formula  symmetry  system  method  remark  result
bcc Mo(110) / Hf-terminated CuAl2-type Hf2Si(110) junction  -  from bottom to top, 10:3 cell coincidence, strain no more than 1%, close-packed rows aligned  DFT (r2SCAN)  an idealized interface; a lower structure may exist  Mo–Hf2Si interlayer spacing (Mo bottom, Hf2Si top) 0.79 Å; smallest Mo–Si spacing between the lower Mo and the upper Hf2Si 2.50 Å; smallest Mo–Hf spacing between the lower Mo and the upper Hf2Si 2.93 Å
amorphous Y2Si2O7 network  -  reaction Y-O + H2O → Y-OH + H-O of one molecule with one Y-O bond, for one 2.32 Å bond chosen for a low-energy transition state, attacked Y bonded to 8 O, leaving O bonded to 1 Si and 2 Y at 100° and 163° to that bond  r2SCAN+rVV10  this method missed its lab check on reaction energies; a learned potential made the glass; other bonds change too; the search is unsure in glasses with a metal; the attacked bond doesn't fully break  reaction free energy (25 °C, 1 bar of each gas) -0.93 eV; reaction free energy (400 °C, 1 bar of each gas) -0.32 eV; reaction free energy (900 °C, 1 bar of each gas) 0.46 eV
CuAl2 (copper dialuminide)  I4/mcm  Ta-on-Cu substitution  DFT (r2SCAN)  not checked against measurements  ΔE_f relative to the most stable Ta site (Cu-rich limit set by E_f = 0 for a native defect) 2.21 eV; ΔE_f relative to the most stable Ta site (Al-rich limit set by E_f = 0 for a native defect) 0.87 eV; relative formation energy of Ta (most stable site = 0) at chemical potentials midway between the two limits 1.54 eV
Ir (iridium)  Fm-3m  free-standing (100) slab, 0.77 nm thick,, 4-atomic-layer slab, ordered Cl adsorption on the top side at a coverage of 6.7 × 10¹⁴ atoms/cm², conduction along [011] at 300 K  PBEsol on rescaled r2SCAN geometries  not checked against measurements  ballistic conductance per unit width at E − E_F = -0.2 eV 15.2 G₀/nm; ballistic conductance per unit width at E − E_F = -0.1 eV 14.2 G₀/nm; ballistic conductance per unit width at E − E_F = +0.1 eV 13.0 G₀/nm; ballistic conductance per unit width at E − E_F = +0.2 eV 10.9 G₀/nm
α-cristobalite SiO2(101) with 4.9 single silanols per nm²  -  band of the Si-O stretch of OH bonded to Hf and Si (mixed with the motion of the slab's own bonds; one mode per cell) at the reacting site after the step Hf-O-H* + ZrCl4 → Hf-O-ZrCl3* + HCl (earlier: HfCl4 binds at O-H and loses Cl as HCl, then H2O replaces the grafted group's Cl with OH, releasing HCl (three times)), 1.6 nm² cell  r2SCAN+rVV10  the product may have lower forms  average bond length for the stretching mode 1.686 Å; k_∥ (Cartesian, interatomic, along the bond) 17.3 eV/Å²
clean strained-Si (001) surface (2×1, −1.5% in-plane strain)  -  reaction S (adatom) + Si (top layer) → S (top layer) + Si (adatom) (an adatom's exchange into the top layer), surface cell area 2.29 nm²  r2SCAN+rVV10  a bare dimer is flat rather than buckled in some state  ZPE correction to the barrier -0.04 eV; ΔZPE of reaction -0.04 eV
anatase TiO2(001) surface hydroxylated with 4.7 singly coordinated (terminal) OH per nm²  -  reaction O-H* + InMe3 → O-InMe2* + CH4 (first ligand exchange), surface cell area 1.28 nm²  RPBE//r2SCAN+rVV10  not checked against measurements  pre-reaction adsorption energy, negative when bound -0.03 eV; energy of reaction from isolated reactants to isolated products, at the best site identified -1.55 eV
C interstitial at the coincidence-site-lattice interface between RuAl(110) and Si-terminated 3C-SiC(111)  -  area per solute 1.64 nm², supercell with 13:20 surface cells, rotation angle 16.1°, in-plane strains in SiC of 0.8% and -1.3%  DFT-PBEsol  not checked against measurements; an idealized interface, with no sites tried inside the SiC  ΔE_seg for the preferred segregation site, vs an interstitial site in bulk RuAl (<0 = bound) -0.07 eV